Calculated properties

| formula | space group | theory | remark | result |
|---|---|---|---|---|
| Ni6IrCu | P4/nmm | r2SCAN | - | maximum local magnetic moment 0.88 μ_B; net magnetization 0.67 T; absolute spin polarisation at the Fermi level 70 %; energy of the lowest non-ferromagnetic order relative to the ferromagnetic state 5 meV per magnetic atom |
| MoSn3Hg4Ag8Te8Se8 | C2 | r2SCAN+rVV10 | - | maximum local magnetic moment 1.20 μ_B; net magnetization 0.00 T; energy of the lowest non-ferromagnetic order relative to the ferromagnetic state -18 meV per magnetic atom |
| DyCo2In | Pmma | r2SCAN | 4f moments left out; the magnetic order is undecided | maximum local magnetic moment 1.90 μ_B; net magnetization 0.00 T; absolute spin polarisation at the Fermi level 0.00 %; energy of the lowest non-ferromagnetic order relative to the ferromagnetic state -2 meV per magnetic atom |
| HgPt17S36 | P-3m1 | HSE06+D3 | the magnetic order is undecided | maximum local magnetic moment 0.13 μ_B; net magnetization 0.02 T |
| IrLa6O12 | R-3 | r2SCAN | - | maximum local magnetic moment 1.22 μ_B; net magnetization 0.00 T; energy of the lowest non-ferromagnetic order relative to the ferromagnetic state -1 meV per magnetic atom |
| Ir5Ga4SiO20 | Cmmm | r2SCAN | - | maximum local magnetic moment 0.71 μ_B; net magnetization 0.00 T; absolute spin polarisation at the Fermi level 0.00 %; energy of the lowest non-ferromagnetic order relative to the ferromagnetic state -59 meV per magnetic atom |
| CuRaO2 | P4/mmm | r2SCAN+U | - | maximum local magnetic moment 0.51 μ_B; net magnetization 0.00 T; energy of the lowest non-ferromagnetic order relative to the ferromagnetic state -94 meV per magnetic atom |
| Pd4IrCo4 | P6_3/mmc | r2SCAN | the magnetic order is undecided | maximum local magnetic moment 2.18 μ_B; net magnetization 0.08 T; absolute spin polarisation at the Fermi level 3 %; energy of the lowest non-ferromagnetic order relative to the ferromagnetic state -1 meV per magnetic atom |
| Ti2B | Fm-3m | r2SCAN | the magnetic order is undecided | maximum local magnetic moment 0.35 μ_B; net magnetization 0.00 T; absolute spin polarisation at the Fermi level 0.00 %; energy of the lowest non-ferromagnetic order relative to the ferromagnetic state -4 meV per magnetic atom |
| MnRaO3 | P6_3/mmc | r2SCAN+U | - | maximum local magnetic moment 2.55 μ_B; net magnetization 0.00 T; energy of the lowest non-ferromagnetic order relative to the ferromagnetic state -103 meV per magnetic atom |
| Hf15Sc6C19 | P-3 | r2SCAN | the magnetic order is undecided | maximum local magnetic moment 0.03 μ_B; net magnetization 0.04 T; absolute spin polarisation at the Fermi level 8 % |
| WNb11Ga3MnO36 | P1 | r2SCANh | the magnetic order is undecided | maximum local magnetic moment 4.11 μ_B; net magnetization 0.10 T |
| Nd4CuAl3O12 | P-1 | r2SCAN | 4f moments left out | maximum local magnetic moment 1.05 μ_B; net magnetization 0.00 T; energy of the lowest non-ferromagnetic order relative to the ferromagnetic state -6 meV per magnetic atom |
| SnMoO3 | R-3 | r2SCAN | - | maximum local magnetic moment 0.65 μ_B; net magnetization 0.00 T; absolute spin polarisation at the Fermi level 0.00 %; energy of the lowest non-ferromagnetic order relative to the ferromagnetic state -13 meV per magnetic atom |
| Sr4In | Pbcm | r2SCAN | the magnetic order is undecided | maximum local magnetic moment 0.08 μ_B; net magnetization 0.05 T; absolute spin polarisation at the Fermi level 68 % |
| IrBa2LiO6 | Fm-3m | r2SCAN | - | maximum local magnetic moment 0.69 μ_B; net magnetization 0.00 T; energy of the lowest non-ferromagnetic order relative to the ferromagnetic state -22 meV per magnetic atom |
| BiSn8In15Zn7MnSb32 | P1 | r2SCAN+rVV10 | the magnetic order is undecided | maximum local magnetic moment 4.27 μ_B; net magnetization 0.00 T; absolute spin polarisation at the Fermi level 0.00 %; energy of the lowest non-ferromagnetic order relative to the ferromagnetic state -3 meV per magnetic atom |
| TaNi3Li3O7 | R3 | r2SCAN+U+rVV10 | - | maximum local magnetic moment 1.66 μ_B; net magnetization 0.00 T; energy of the lowest non-ferromagnetic order relative to the ferromagnetic state -35 meV per magnetic atom |
| Mn5Co24 | I-43m | r2SCAN | - | maximum local magnetic moment 3.70 μ_B; net magnetization 2.20 T; absolute spin polarisation at the Fermi level 69 %; energy of the lowest non-ferromagnetic order relative to the ferromagnetic state 23 meV per magnetic atom |
| Co2Si | I4/mcm | r2SCAN | - | maximum local magnetic moment 1.29 μ_B; net magnetization 0.00 T; absolute spin polarisation at the Fermi level 0.00 %; energy of the lowest non-ferromagnetic order relative to the ferromagnetic state -19 meV per magnetic atom |
| NiZnP2S6 | P2/m | r2SCAN+rVV10 | - | maximum local magnetic moment 1.41 μ_B; net magnetization 0.00 T; energy of the lowest non-ferromagnetic order relative to the ferromagnetic state -59 meV per magnetic atom |
| MnPd15Se31I | P1 | r2SCAN+rVV10 | the magnetic order is undecided | maximum local magnetic moment 3.89 μ_B; net magnetization 0.05 T; absolute spin polarisation at the Fermi level 64 %; energy of the lowest non-ferromagnetic order relative to the ferromagnetic state 4 meV per magnetic atom |
| TiRbTe2 | R-3m | r2SCAN+rVV10 | the magnetic order is undecided | maximum local magnetic moment 0.95 μ_B; net magnetization 0.09 T; absolute spin polarisation at the Fermi level 100 %; energy of the lowest non-ferromagnetic order relative to the ferromagnetic state 0.0 meV per magnetic atom |
| In2AgO4 | Fd-3m | r2SCAN | - | maximum local magnetic moment 0.36 μ_B; net magnetization 0.12 T; absolute spin polarisation at the Fermi level 100 %; energy of the lowest non-ferromagnetic order relative to the ferromagnetic state 43 meV per magnetic atom |